crystal, space group, case, functional, remark, result
low-density amorphous InGaZnO₄ (4.75 g/cm³), -, "In atom (neighbours O at 2.06, 2.11, 2.13, 2.13 and 2.15 Å; nearest metal Ga at 3.10 Å; 2.54 Å from the defect) at an O vacancy (charge +1; the missing O was bonded to 3 In and 1 Ga; nearest metals In at 2.0 Å, In at 2.3 Å, In at 2.5 Å, Ga at 2.7 Å and Zn at 3.5 Å)", HSE06 on r2SCAN geometries, not checked against measurements; a learned potential made the glass; this method's Ga and In couplings were 30 to 70% too small in two measured radicals; the isotropic part lacks core polarization; this form is never the stable one in HSE06, ¹¹⁵In hyperfine tensor average (Axx + Ayy + Azz)/3 62.8 MHz; smallest-magnitude principal value of the ¹¹⁵In hyperfine tensor 60.2 MHz; second-strongest principal hyperfine coupling to the indium-115 nucleus 60.6 MHz; principal ¹¹⁵In hyperfine coupling constant of greatest magnitude 67.5 MHz
an N vacancy near the interface of Si3N4 on the polar faces of Al0.25Ga0.75N, -, "3.9 Å into the Al0.25Ga0.75N from interface 1, the metal face, (0001), of Al0.25Ga0.75N against Si3N4, total charge +2, reaction: H in the N vacancy → the vacancy + H on a nearby anion", r2SCAN + harmonic transition-state theory, one path at one site in one model; the products have a lower arrangement; only H's modes are counted; no tunnelling; not checked against measurements, hydrogen/deuterium rate ratio of the back reaction at 125 °C 4.4; hydrogen/deuterium rate ratio of the back reaction at 400 °C 2.5
gaseous MoCl5(SMe), -, name: pentachloro(methanethiolato)molybdenum, ωB97M-V//ωB97X-D3(BJ), spin-contaminated, Mo 4d AO contribution to the ionized MO (vertical ionization) 61 %; Cl 3p AO contribution to the ionized MO (vertical ionization) 36 %; rms radius of the orbital vacated by ionization without geometry relaxation 1.7 Å
B3 aluminium arsenide, -, "F atom occupying an As lattice site, charge state +2, off-center F, free-carrier scattering neglected, defect concentration 1×10²⁰ cm⁻³", PBEsol (partly with r2SCAN force constants) + T-matrix and Boltzmann transport, the same calculation in r2SCAN missed its lab check on dopants that give free carriers; the defect's scattering is probably a little low, κ_lat at 300 K with the defect modeled as a pure force-constant perturbation 20.7 W m⁻¹ K⁻¹
*Mo(NH₃)Cl₅ → *Mo(HCl)(NH₂)Cl₄ on β-Mo₂N(001) (Mo/N termination), -, -, optB88-vdW//rev-vdW-DF2, "the same calculation in rev-vdW-DF2 missed its lab check; only an estimate, as no saddle converged; the top lies below the separated reactants or products", activation barrier relative to the adsorbed reactant 1.25 eV
gaseous PBr, -, name: phosphorus monobromide, ωB97M-V//ωB97X-D3(BJ), not checked against measurements, ionization energy without geometry relaxation 9.01 eV; first adiabatic ionization energy 8.86 eV; vertical electron affinity EA_v 1.16 eV; adiabatic electron affinity 1.31 eV; anion VDE 1.42 eV
gas-phase dissociation Zr(NHMe)(OMe)3 → Zr(OMe)3 + NHMe, -, -, r2SCAN-D4//ωB97X-D3(BJ), not checked against measurements, bond cleavage energy at 0 K 3.63 eV
NiCl2(10-14), -, "top Ni atom (originally bonded to 5 Cl) carrying 1 hfac (the surface has 1 Cl fewer), 1.44 nm² cell", r2SCAN+rVV10, -, Bader atomic charge of Ni 1.21 e; total Bader charge of the ligands -0.72 e; outward displacement of the Ni atom 0.36 Å; shortest Ni–surface bond length 2.36 Å; number of bonds still linking the Ni atom to the surface 4
gas-phase dissociative electron attachment e⁻ + YH(OMe)2 → Y(OMe)2 + H⁻, -, -, B2GP-PLYP-D3(BJ)//ωB97X-D3(BJ), not checked against measurements, minimum energy thermochemically required for the reaction at 0 K 2.29 eV
Cu₂O(100) with 5.6 bridging OH per 100 Å² (model for the native oxide on copper), -, "reaction C6H6N* + H* → aniline at a full inhibitor layer of aniline (bound by aniline + OH* → C6H6N* + H2O; 4.2 per nm²), simulation cell cross-section 1.43 nm²", transition-state theory on optB88-vdW//r2SCAN+rVV10, r2SCAN+rVV10 missed its lab check on layers' densities and losses, −kB d ln k_des/d(1/T) of the gaseous product at 250 °C 1.77 eV; log10[k_des(product) (s⁻¹)] at 250 °C 1.4
"SiBCN (amorphous, 8 at% H, model formula Si₂₈B₂₄N₅₄C₈H₁₀)", -, "one NH3 molecule, energetically preferred site in one glass model, centered 2.45 Å from the nearest atom of the unperturbed network, closest approach H–N at 1.75 Å, guest at rest", r2SCAN+rVV10, "the glass is a bond-switching model; for the intact gas, which may also react with the glass", overall charge on the molecule by Bader partitioning -0.04 e; length of the molecule's longest bond 1.058 Å; maximum atomic displacement of the glass 0.53 Å; strain energy of the glass network 0.68 eV
MgO, Fm-3m, "interstitial H, charge +1, no free-carrier scattering, 1e20 defects/cm³", HSE06 (partly with r2SCAN force constants) + T-matrix and Boltzmann transport, the same calculation in r2SCAN missed its lab check on dopants that give free carriers; the defect's scattering is probably a little low, phonon thermal conductivity at 200 K 64.2 W m⁻¹ K⁻¹; phonon thermal conductivity at 400 K 33.2 W m⁻¹ K⁻¹; phonon thermal conductivity at 600 K 21.7 W m⁻¹ K⁻¹
third transition state in the aqueous cleavage of the Sc-N bond of Sc(OH)2(H2O)-NHSc(OH)2(H2O) (a cluster model of ScN) by H2O2 (keeping its O-O bond), -, "3 further explicit waters, etchant at 1 mol/L, a path on which the metal first binds the new group; at this point: Sc-N breaks and H transfer", ωB97M-V/SMD//B3LYP-D4, -, Wiberg bond order between the central Sc and the leaving N 0.13; IAO partial charge of the central Sc 1.37 e; q_IAO(leaving N) -1.02 e
*Ir(C₂H₅)F₅ → *Ir(C₂H₄)F₅ + *H over Ir(111), -, -, r2SCAN+rVV10//rev-vdW-DF2, this method puts whole depositions too far uphill, ΔE of reaction with adsorbates at infinite separation -0.40 eV
bare Ge(100) in the p(2×2) buckled-dimer reconstruction, -, "Ge atom (in GeH3; bonded to 3 H, and to Ge of the surface) of reacted GeH4 (split into GeH3 (on Ge) and H (on Ge)), areal coverage of 0.78 per square nanometer", r2SCAN+rVV10, other products may be lower, "shortest Ge–H bond 1.52 Å; largest bond length d(Ge–H) 1.53 Å; bond length from adsorbate Ge to surface Ge 2.42 Å; height along the surface normal, measured from the adsorbate-free slab's topmost heavy atom 1.9 Å"
gaseous Zr(NMe2)2, -, name: bis(dimethylamido)zirconium, B2GP-PLYP-D3(BJ)//ωB97X-D3(BJ), "not checked against measurements; a ground state's spin is unsure; not a one-electron transition, so may not be a spectrum's first strong band", ionization energy without geometry relaxation 5.60 eV